Computed values

DFT-r2SCAN predicts that Y6Ag4AlGa (space group #12) has a transverse speed of sound in a polycrystal of 2.194 km/s and an elastic Debye temperature of 254.5 K.
DFT-r2SCAN predicts that La3Al3Ga (space group Imm2) has a transverse speed of sound in a polycrystal of 2.476 km/s and an elastic Debye temperature of 270.6 K.
HSEsol gives HfZn3AlGa2 (space group #12) a transverse speed of sound in a polycrystal of 2.794 km/s and an elastic Debye temperature of 354.4 K.
PET-MAD-S 1.6 (machine-learned potential) predicts that Sr3Pd6Sn3AsP2 (space group Fmm2) has a transverse speed of sound in a polycrystal of 1.927 km/s and an elastic Debye temperature of 232.9 K.
PET-OMat-S (machine-learned potential) predicts that Ta5VRhNi (space group #25) has a transverse speed of sound in a polycrystal of 2.461 km/s and an elastic Debye temperature of 323.5 K.
PET-OMat-S (machine-learned potential) gives Mn2PdPtTe8 (space group #12) a transverse speed of sound in a polycrystal of 1.543 km/s and an elastic Debye temperature of 173.9 K.
PET-OMat-S (machine-learned potential) predicts that Nb4AgAu3In4 (space group #44) has a transverse speed of sound in a polycrystal of 1.930 km/s and an elastic Debye temperature of 240.7 K.
DFT-PBEsol gives Zn3PbSe4 (space group #221) a transverse speed of sound in a polycrystal of 2.120 km/s and an elastic Debye temperature of 255.6 K.
PET-OMAD-S (machine-learned potential) predicts that Cu6BiAsTe8 (space group #38) has a transverse speed of sound in a polycrystal of 1.416 km/s and an elastic Debye temperature of 158.8 K.
DFT-HSE06 predicts that MgY2CrB (space group P4/mmm) has a transverse speed of sound in a polycrystal of 3.046 km/s and an elastic Debye temperature of 356.1 K.
MACE-MPA-0 (machine-learned potential) predicts that La2Cr4Si3GeC2 (space group #107) has a transverse speed of sound in a polycrystal of 3.738 km/s and an elastic Debye temperature of 501.7 K.
DFT-PBEsol predicts that MgZnSi2O6 (space group #15) has a transverse speed of sound in a polycrystal of 4.058 km/s and an elastic Debye temperature of 602.9 K.